Computed values

We ran r2SCAN+rVV10 on RhCo3Pt in R3m ((0001) biaxial strain, ε = +1.6%) and found that its density of states within about 0.2 eV of the Fermi level is 0.926 states/eV per atom, its spin polarisation near the Fermi level is -57.84 % and its largest spin moment on one atom is 2.067 μB.
We ran PBE on CuO in P42/mmc (+1% uniaxial strain along [100]) and found that its density of states within about 0.2 eV of the Fermi level is 0.560 states/eV per atom, its mean Fermi velocity is 2.941 10⁵ m/s, its energy relative to the unstrained cell is 0.549 meV/atom and its uniaxial stress, positive in tension is 1.470 GPa.
When orthorhombic NiSi in Pnma (at 6 GPa) is calculated with r²SCAN, the density of states within about 0.2 eV of the Fermi level is 0.244 states/eV per atom.
When Fe3Co2Ni in P4/mmm (under uniaxial strain of +2% in the [001] direction) is calculated with PBE (remark: doubtful: the average over energy may be far from the value at the Fermi level itself, and can even change the other way), the density of states within about 0.2 eV of the Fermi level is 1.023 states/eV per atom and the spin polarisation near the Fermi level is -73.29 %.
We ran PW91 on NbN in P63/mmc (on the lattice of ZrN) and found that its density of states within about 0.2 eV of the Fermi level is 0.339 states/eV per atom.
We ran SCAN on PtNi3Al4 in Pm and found that its density of states within about 0.2 eV of the Fermi level is 0.340 states/eV per atom.
We ran r²SCAN on ScCrH2 in Pmmm and found that its density of states within about 0.2 eV of the Fermi level is 0.287 states/eV per atom, its mean Fermi velocity is 3.621 10⁵ m/s, its spin polarisation near the Fermi level is -7.02 % and its largest spin moment on one atom is 2.865 μB.
We ran PBEsol on ordered Sn0.125Si0.375Ge0.5 in Cm ((100) biaxial strain, ε = +1.5%) and found that its density of states within about 0.2 eV of the Fermi level is 0.051 states/eV per atom, its energy relative to the unstrained cell is 5.051 meV/atom and its mean in-plane stress, positive in tension is 2.362 GPa.